Computed values

Crystal & Space group & Functional & Result \\
\hline
orthorhombic AlWSi & Fdd2 & DFT-r2SCAN & cell volume per atom 14.2 Å³/atom \\
orthorhombic Ga2In2Ba3 & Immm & DFT-r2SCAN & principal component of the electric field gradient at the indium site 9.56 ×10²¹ V/m²; asymmetry parameter of the electric field gradient at In 0.29; magnitude of the In quadrupole coupling constant 178 MHz; highest NQR transition frequency for In 29.5 MHz; principal component of the electric field gradient at the gallium site 4.99 ×10²¹ V/m²; asymmetry parameter of the electric field gradient at Ga 0.53 \\
monoclinic In2Mg3Ba & C2/m & DFT-r2SCAN & Drude plasma energy ħΩ_p 3.39 eV; √⟨v_F²⟩ 5.06 ×10⁵ m/s; ρλ 23.6 ×10⁻¹⁶ Ω m²; min. plasma freq. 2.74 eV; maximum plasma frequency 3.98 eV; resistivity–mean free path product along the best axis 17.9 ×10⁻¹⁶ Ω m² \\
monoclinic WTa2SeS5 & Cm & r2SCAN+rVV10 & maximum ρλ over the transport axes 796 ×10⁻¹⁶ Ω m² \\
tetragonal Cu4Pd5Ti & P4/mmm & DFT-r2SCAN & Ti 3d PDOS per atom integrated over occupied states 2.7; Ti 3d-band center vs. EF (occupied states) -2.82 eV; Pd 4d PDOS per atom integrated over occupied states 9.4; Pd 4d-band center vs. EF (occupied states) -3.09 eV; Cu 3d PDOS per atom integrated over occupied states 9.8; Cu 3d-band center vs. EF (occupied states) -2.17 eV \\
tetragonal Bi2EuO4Cl & P4/mmm & DFT-r2SCAN & average QTAIM charge of Eu 2.12 e; average QTAIM charge of Bi 1.89 e; average QTAIM charge of O -1.28 e; average QTAIM charge of Cl -0.78 e \\
orthorhombic TaO2At & Cmcm & r2SCAN+rVV10 & Ta 5d PDOS per atom integrated over occupied states 2.5; barycentre of the filled part of the Ta 5d band referenced to the valence band edge Ev -5.70 eV; O 2p PDOS per atom integrated over occupied states 4.9; barycentre of the filled part of the O 2p band referenced to the valence band edge Ev -5.28 eV; At 6p PDOS per atom integrated over occupied states 5.1; barycentre of the filled part of the At 6p band referenced to the valence band edge Ev -2.47 eV \\
monoclinic Ga2Pt4Y3 & C2/m & DFT-r2SCAN & Pt–Ga nearest-neighbor distance 2.55 angstrom; Y–Pt nearest-neighbor distance 2.81 angstrom \\